Computed values

[B2GP-PLYP-D3(BJ)//ωB97X-D3(BJ)] gas-phase RuF4 fragmenting into RuF3 and atomic fluorine (remark: not checked against measurements): bond dissociation energy at 0 K = 3.44 eV
[B2GP-PLYP-D3(BJ)//ωB97X-D3(BJ)] gas-phase dissociation W(SiMe3)F5 → WF5 + SiMe3 (remark: not checked against measurements): bond dissociation energy at 0 K = 2.06 eV
[ωB97M-V//ωB97X-D3(BJ)] bond scission in a free RhCl(OH) molecule to form RhCl and OH (remark: not checked against measurements): bond dissociation energy at 0 K = 2.91 eV
[CCSD(T)//ωB97X-D3(BJ)] gas-phase RhHCl fragmenting into RhH and atomic chlorine (remark: not checked against measurements): bond dissociation energy at 0 K = 3.19 eV
[PBE0-D3(BJ)//ωB97X-D3(BJ)] gas-phase BOBr fragmenting into BBr and atomic oxygen (remark: not checked against measurements): bond dissociation energy at 0 K = 8.33 eV
[ωB97M-V//ωB97X-D3(BJ)] the gas-phase dissociation Hf(NHMe)4 → Hf(NHMe)3 + NHMe (remark: not checked against measurements): bond dissociation energy at 0 K = 4.31 eV
[ωB97M-V//ωB97X-D3(BJ)] gas-phase ZrH2Cl fragmenting into ZrHCl and atomic hydrogen (remark: not checked against measurements; a structure keeps a stray imaginary mode): bond dissociation energy at 0 K = 3.14 eV
[ωB97M-V//ωB97X-D3(BJ)] gas-phase HfF2Cl fragmenting into HfF2 and atomic chlorine (remark: not checked against measurements; the spin-orbit correction may lower a closed shell slightly too much): bond dissociation energy at 0 K = 4.99 eV
[CCSD(T)//ωB97X-D3(BJ)] gas-phase SiFI2 fragmenting into SiI2 and atomic fluorine (remark: not checked against measurements): bond dissociation energy at 0 K = 4.68 eV
[r2SCAN-D4//ωB97X-D3(BJ)] gas-phase PF2Br fragmenting into PF2 and atomic bromine (remark: not checked against measurements): bond dissociation energy at 0 K = 3.02 eV
[ωB97M-V//ωB97X-D3(BJ)] dissociation of gaseous BiF into Bi and F atoms (remark: not checked against measurements): bond dissociation energy at 0 K = 3.96 eV
[B2GP-PLYP-D3(BJ)//ωB97X-D3(BJ)] gas-phase dissociation Bi(OtBu) → Bi + OtBu (remark: not checked against measurements): bond dissociation energy at 0 K = 2.40 eV
[B2GP-PLYP-D3(BJ)//ωB97X-D3(BJ)] gas-phase RhOF fragmenting into RhO and atomic fluorine (remark: not checked against measurements): bond dissociation energy at 0 K = 3.97 eV
[ωB97M-V//ωB97X-D3(BJ)] the gas-phase dissociation PbH → Pb + H (remark: not checked against measurements; an atom's spin-orbit lowering may be too small): bond dissociation energy at 0 K = 1.98 eV
[B2GP-PLYP-D3(BJ)//ωB97X-D3(BJ)] the gas-phase dissociation Mo(NtBu)Cl2 → MoCl2 + NtBu (remark: not checked against measurements): bond dissociation energy at 0 K = 5.29 eV
[r2SCAN-D4//ωB97X-D3(BJ)] gas-phase WCl2Br3 fragmenting into WCl2Br2 and atomic bromine (remark: not checked against measurements): bond dissociation energy at 0 K = 2.25 eV
[B2GP-PLYP-D3(BJ)//ωB97X-D3(BJ)] gas-phase CdI2 fragmenting into CdI and atomic iodine (remark: not checked against measurements): bond dissociation energy at 0 K = 2.85 eV
[r2SCAN-D4//ωB97X-D3(BJ)] gas-phase B(SiH3)Cl2 fragmenting into B(SiH3)Cl and atomic chlorine (remark: not checked against measurements): bond dissociation energy at 0 K = 4.95 eV
[CCSD(T)//ωB97X-D3(BJ)] bond scission in a free AlF3(CO) molecule to form AlF3 and CO (remark: not checked against measurements): bond dissociation energy at 0 K = 0.58 eV
[ωB97M-V//ωB97X-D3(BJ)] gas-phase fragmentation of Se(OH) into atomic selenium and OH (remark: not checked against measurements): bond dissociation energy at 0 K = 2.82 eV
[CCSD(T)//ωB97X-D3(BJ)] gas-phase dissociation TeH(SiMe3) → TeH + SiMe3 (remark: not checked against measurements): bond dissociation energy at 0 K = 2.89 eV
[ωB97M-V//ωB97X-D3(BJ)] gas-phase ZnCl(O2CH) fragmenting into Zn(O2CH) and atomic chlorine (remark: not checked against measurements): bond dissociation energy at 0 K = 4.41 eV
[PBE0-D3(BJ)//ωB97X-D3(BJ)] gas-phase dissociation nacnac → CH3NC(CH3)CHC(CH3)NCH2 + H, parent molecule: the neutral radical of the N,N'-dimethyl-2,4-pentanediiminato ligand (remark: not checked against measurements): bond dissociation energy at 0 K = 2.20 eV
[B2GP-PLYP-D3(BJ)//ωB97X-D3(BJ)] bond scission in a free Ga(OAc)3 molecule to form Ga(OAc)2 and OAc (remark: not checked against measurements): bond dissociation energy at 0 K = 4.64 eV